Calculated properties

Q: What does MS-PBEl give for MoHf6Si (space group No. 200)?
A: The density of states N(E) averaged over approximately E_F ± 0.2 eV is 1.603 states/eV per atom.

Task: estimate the DFT (LDA) result for Zn3Pd2Y (space group No. 191).
Answer: density of states N(E) averaged over approximately E_F ± 0.2 eV 0.555 states/eV per atom

In the lab, unstrained AlRhU (ZrNiAl type, P-62m) shows an ordered moment of 0.94 μB (for U, polarized neutron diffraction).
Task: estimate the DFT-HSE06 result for AlRhU (space group No. 189) (uniaxial strain ∥ [0001]: +1.5%).
Answer: density of states N(E) averaged over approximately E_F ± 0.2 eV 0.475 states/eV per atom, spin polarization near the Fermi level 8.57 % and largest single-site spin moment (m_max) 1.986 μB

Q: What does DFT (LDA) give for Ru5Ir (space group No. 65)?
A: The density of states N(E) averaged over approximately E_F ± 0.2 eV is 1.002 states/eV per atom.

Q: What does AM05 give for CuPdTi4 (space group No. 123)?
A: The density of states N(E) averaged over approximately E_F ± 0.2 eV is 0.572 states/eV per atom.

Q: What does AM05 give for GaNi5P (space group No. 123)?
A: The density of states N(E) averaged over approximately E_F ± 0.2 eV is 0.191 states/eV per atom.

Q: What does DFT-HSE06 give for Ta2NiSe6 (space group No. 12)?
A: The density of states N(E) averaged over approximately E_F ± 0.2 eV is 0.144 states/eV per atom.

Task: estimate the DFT-PBEsol result for Cu6Ni (space group No. 69).
Answer: density of states N(E) averaged over approximately E_F ± 0.2 eV 0.428 states/eV per atom

Q: What does DFT-PBEsol give for ZnCoSc (space group No. 74) (+2% biaxial strain parallel to (100))?
A: The density of states N(E) averaged over approximately E_F ± 0.2 eV is 0.675 states/eV per atom, the strain energy per atom is 7.234 meV atom⁻¹ and the average of the two in-plane principal stresses (tension taken as positive) is 4.059 GPa.

Task: estimate the vdW-DF-cx result for Fe2NiSn3 (space group Cmmm).
Answer: density of states N(E) averaged over approximately E_F ± 0.2 eV 0.690 states/eV per atom, spin polarization near the Fermi level -11.57 % and largest single-site spin moment (m_max) 1.626 μB

Q: What does DFT-HSE06 give for Fe5PdB2 (space group No. 71) (remark: doubtful: it relaxed to a cell whose proportions differ from the given one's by over 8%)?
A: The density of states N(E) averaged over approximately E_F ± 0.2 eV is 0.266 states/eV per atom, the spin polarization near the Fermi level is -24.38 % and the largest single-site spin moment (m_max) is 3.046 μB.

Task: estimate the LAK result for Ti4AlGeC2 (space group P-6m2).
Answer: density of states N(E) averaged over approximately E_F ± 0.2 eV 0.375 states/eV per atom

Q: What does PBEsol+SOC give for PbLi2Dy (space group No. 225)?
A: The density of states N(E) averaged over approximately E_F ± 0.2 eV is 1.888 states/eV per atom, the largest single-site spin moment (m_max) is 4.375 μB and the highest atom-resolved orbital moment m_L in absolute value is 3.183 μB.

Task: estimate the DFT-PBEsol result for Cr2VTiN4 (space group No. 47) (remark: doubtful).
Answer: density of states N(E) averaged over approximately E_F ± 0.2 eV 0.488 states/eV per atom, spin polarization near the Fermi level -14.93 % and largest single-site spin moment (m_max) 2.225 μB

Task: estimate the DFT-PBEsol result for PtRu9 (space group No. 187) (+1.8% shear deformation between [1-100] and [11-20]).
Answer: density of states N(E) averaged over approximately E_F ± 0.2 eV 0.852 states/eV per atom, strain energy per atom 2.603 meV atom⁻¹ and τ 3.454 GPa

Q: What does DFT (LDA) give for ZnPbSe2 (space group No. 123)?
A: The density of states N(E) averaged over approximately E_F ± 0.2 eV is 0.239 states/eV per atom and the mean Fermi speed is 6.909 10⁵ m/s.